Calculated properties

Task: estimate the PBEsol ΔSCF on r2SCAN+rVV10 geometries result for a Se atom (in HSe; bonded to H, and to Zr of the surface; accepting 2 H bonds from O) of reacted H2Se (split into HSe (on Zr) and H (on O)) on hydroxyl-covered monoclinic ZrO2(-111) with a bridging OH density of 4.5 × 10¹⁴ cm⁻² (coverage = 0.75/nm2) (remark: its lab check passed, but had no case like this; its calibration, in a metal, may not carry over; other products may be lower).
Answer: Se 3d5/2 BE (vs. E_vac of the adsorbate-free surface, one-point calibration to experiment) 58.67 eV